DFT results

formula & space group & theory & result \\
\hline
C$_{10}$H$_8$CdN$_2$O$_2$S$_2$ & P2$_1$/c & r²SCAN+rVV10 & bulk over shear modulus 2.20; longitudinal sound speed 3.74 km/s; transverse sound speed 1.99 km/s; mean sound speed 2.22 km/s; Debye temperature 302 K; minimum lattice thermal conductivity 0.89 W/(m K) \\
Co$_3$Ir$_4$Ni$_2$ & C2/m & r2SCAN meta-GGA & mean Bader basin volume (Co) 9.9 Å³; mean Bader basin volume (Ni) 10.9 Å³; mean Bader basin volume (Ir) 15.4 Å³ \\